[r2SCAN] potassium tetrafluoroferrate(III) (KFeF₄) (space group Cmcm, orthorhombic): maximum spin magnetic moment on a single atom = 4.250 μ_B
[r2SCAN] MnInSr₂O₅F (space group Pmmm, orthorhombic) (remark: not the ground state): maximum spin magnetic moment on a single atom = 2.861 μ_B
[PBE] AgCrSe2 (space group R3m), -1.5% biaxial strain in the (11-20) plane: maximum spin magnetic moment on a single atom = 2.791 μ_B, strain energy = 3.966 meV per atom, average in-plane stress (σ_xx + σ_yy)/2 (tensile > 0) = -1.874 GPa [experiment: unstrained AgCrSe2 (R3m): ordered moment 2.7 μB (for Cr, neutron diffraction)]
[PBE] SiMoTa₂O₈ (space group P4̄m2, tetragonal): maximum spin magnetic moment on a single atom = 1.840 μ_B
[PBE+D3(BJ)] VInP₂Cl₂ (space group Pm, monoclinic): maximum spin magnetic moment on a single atom = 1.749 μ_B
[PBE+U] MnBaGe₃O₉ (space group P6̄c2, hexagonal): maximum spin magnetic moment on a single atom = 3.060 μ_B
[PBE+U] Mn3SbF12 (space group Im-3m): maximum spin magnetic moment on a single atom = 4.460 μ_B
[PBEsol] Mn₂NCl (space group Pm, monoclinic) (remark: doubtful: differences from other cells or methods may come from unequal k-meshes, smearings or other settings): maximum spin magnetic moment on a single atom = 2.748 μ_B